Computed values

| Formula | Space group | System | Method | Result |
|---|---|---|---|---|
| tetragonal ordered Mg$_{0.5}$Zn$_{0.5}$SnSb$_2$ | No. 82 | at 4.5 GPa | PET-OMat-S (machine-learned potential) | volume 31 Å³ per atom |
| hexagonal delafossite YCuO$_2$ | - | - | GGA-PBEsol | shear modulus (Hill average) 34.96 GPa; Young's modulus (Hill average) 96.10 GPa; elastic constant C11 189.0 GPa; elastic constant C12 68.51 GPa; elastic constant C13 94.77 GPa |